{"formula": "Ag2Fe2SeTe3", "sg": "C2", "xc": "DFT-PBEsol", "remark": "not the ground state", "average volume per atom [A^3/atom]": 25.8}
{"formula": "InGa2AlP4", "sg": "P-4m2", "case": "+1% (001) biaxial strain", "xc": "DFT-r2SCAN", "strain energy [meV per atom]": 1.714, "mean in-plane stress σ_∥ (positive = tensile) [GPa]": 1.283}